HZO in Pc, monoclinic, S_O, O site, 2 Hf + 1 Zr neighbours at a mean 2.11 Å, net moment 0 μB at charge +4 and 1 μB at charge +3, metastable form at charge +4 | r²SCAN (remark: it has rearranged away from the named sites; one charge is never the lowest (negative U)) | mass-weighted displacement ΔQ between the charge states (+4/+3) 3.66 amu^½ Å | largest displacement of an atom between the charge states (+4/+3) 0.28 Å
an Al vacancy near the interface of SiO2 on the polar faces of Al0.25Ga0.75N, 3.9 Å into the Al0.25Ga0.75N from interface 2, the N face, (000-1), of Al0.25Ga0.75N against SiO2, at a site bonded to 4 N | HSE (remark: one site in one model; the defect moves or rebonds away from this site; not converged with the cell's size; this method missed its lab check; includes rebonding) | mass-weighted displacement ΔQ between the charge states (+3/0) 13.2 amu^½ Å
Al2SiO5/GaN(0001) interface with a nearby oxygen vacancy, depth 3.7 Å in a-Al2SiO5 from interface 2 (N-face GaN (000-1) against Al2SiO5), site coordinated by 1 Al and 1 Si | HSE (remark: one site in one model; a metastable level; includes a wider rearrangement of the stack; not converged with the cell's size; this method missed its lab check; includes rebonding) | mass-weighted displacement ΔQ between the charge states (+1/0) 17.6 amu^½ Å
baddeleyite-type hafnia, nearest-neighbor C_O–La_Hf pair, O site, CN = 3 (Hf), d_avg = 2.08 Å, M = 0 μB (q = +3), 1 μB (q = +2) | HSE (remark: it has rearranged away from the named sites) | mass-weighted displacement ΔQ between the charge states (+3/+2) 2.70 amu^½ Å | largest displacement of an atom between the charge states (+3/+2) 0.20 Å